Within rVV10, a Ni-for-Cu substitution (NiCu) in CuAu-ordered CuAlSe₂ (P-4m2) (1 out of 8) is found to have a ΔE_sub of 0.4 eV.
rhombohedral Mg₄SeTe₃(11-20) surface (R3m) (4.5 Å slab) was studied in HSEsol, where its electron affinity χ equals 2.9 eV.